Simulation summary

DFT-r2SCAN predicts that KNb₂S₄ [P6̄m2] has a magnetic moment per atom of 0.00 μB/atom.

DFT-r2SCAN gives AcOsSi [P4/nmm] a magnetic moment per atom of 0.00 μB/atom.

DFT-r2SCAN predicts that NaAlO2 [P41212] has a magnetic moment per atom of 0.00 μB/atom.

DFT-r2SCAN predicts that Ca2H2S3 [P-3m1] has a magnetic moment per atom of 0.00 μB/atom.

DFT-r2SCAN gives Ra7Ba25O32 [Pm-3m] a magnetic moment per atom of 0.00 μB/atom.

DFT (LDA) gives Co₂IrNi₃P₃ [Amm2] a magnetic moment per atom of 0.00 μB/atom.

DFT-r2SCAN predicts that LiBa2P [P63/mmc] has a magnetic moment per atom of 0.07 μB/atom.

DFT-r2SCAN gives CeOs2RhB2 [Cmmm] a magnetic moment per atom of 0.08 μB/atom.

r2SCAN+rVV10 predicts that InAlCl4 [I41/a] has a magnetic moment per atom of 0.00 μB/atom.

vdW-DF3-opt2 gives alpha-ClNZr a magnetic moment per atom of 0.00 μB/atom.

DFT-r2SCAN predicts that Rb2ZnHfO4 [I-4] has a magnetic moment per atom of 0.00 μB/atom.

DFT-r2SCAN predicts that Cu₇S₈Sn₂ [Amm2] has a magnetic moment per atom of 0.00 μB/atom.

DFT-r2SCAN predicts that Fe₂Ni₅Si [P4/mmm] has a magnetic moment per atom of 1.00 μB/atom.

DFT-PBE predicts that CaLi [Pm3̄m] has a magnetic moment per atom of 0.00 μB/atom.

r2SCAN+rVV10 predicts that ordered CaHf₀.₅Zr₀.₅Sb [P4̄m2] has a magnetic moment per atom of 0.00 μB/atom.

DFT-r2SCAN predicts that LaP₂Rh₂ [P4/nmm] has a magnetic moment per atom of 0.00 μB/atom.

DFT-r2SCAN predicts that C₃Li₂O₉Zn₂ [R32] has a magnetic moment per atom of 0.00 μB/atom.

DFT-r2SCAN gives Gd₂Ni₂Pb [Cmmm] a magnetic moment per atom of 0.00 μB/atom.

DFT-r2SCAN gives LiLu2Ir [Fm-3m] a magnetic moment per atom of 0.00 μB/atom.

DFT-r2SCAN gives F₆Hg₄O [P4̄3m] a magnetic moment per atom of 0.00 μB/atom.

DFT-r2SCAN gives ordered PdAs₁.₅P₀.₅ [R3̄] a magnetic moment per atom of 0.00 μB/atom.

DFT-r2SCAN predicts that Ca₃O₆Y₂ [C2/m] has a magnetic moment per atom of 0.00 μB/atom.

r2SCAN+rVV10 predicts that CsLuO₂ [P2₁/m] has a magnetic moment per atom of 0.00 μB/atom.

r2SCAN+rVV10 gives BaBiCu [P6₃/mmc] a magnetic moment per atom of 0.00 μB/atom.

vdW-DF3-opt2 gives As₄BrNaO₆ [R3m] a magnetic moment per atom of 0.00 μB/atom.

r2SCAN+U gives BaMnO3 [P4mm] a magnetic moment per atom of 0.60 μB/atom.

DFT-r2SCAN gives Ge₄Na₂O₉ [C2] a magnetic moment per atom of 0.00 μB/atom.

DFT-r2SCAN gives Hg₂K₂Na₄O₅ [I4/mmm] a magnetic moment per atom of 0.00 μB/atom.

DFT-r2SCAN gives Tb2ErNi2 [C2/m] (remark: 4f moments left out) a magnetic moment per atom of 0.00 μB/atom.

r2SCAN+D4 predicts that BFO [P2₁/c] has a magnetic moment per atom of 0.00 μB/atom.

DFT-r2SCAN gives Ge₅Pd₃Pr₂ [Ibam] (remark: 4f moments left out) a magnetic moment per atom of 0.00 μB/atom.

DFT-r2SCAN gives Bi₂Pb₂Te₅ [P3̄m1] a magnetic moment per atom of 0.00 μB/atom.